Simulation summary

DFT-r2SCAN predicts that the (112̄0) Ga₄CdAs₄S surface (space group #160) (slab thickness = 4.0 Å) has a mean NN distance of 2.369 Å, a slab thickness between the outermost nuclei of 2.530 Å and a minimum distance between any two atoms of 2.246 Å.

PET-MAD-S 1.6 (machine-learned potential) predicts that Pb3S2Se (space group C2/m) has a formation energy from the elements of -0.7 eV per atom.

WC gives the (010) SnAuIn₃ surface (space group #8) (slab thickness = 5.2 Å) an electronic density of states near the Fermi level (within about 0.2 eV) of 0.429 states/eV per atom.

DFT (LDA) predicts that Bi substituting for Sn in 2H-SnS2 (space group P-3m1) (under -2.4% of biaxial strain in the (0001) plane, 1 in 9) (remark: doubtful: it includes the strain energy of another functional's geometry) has a substitution energy of 1.5 eV.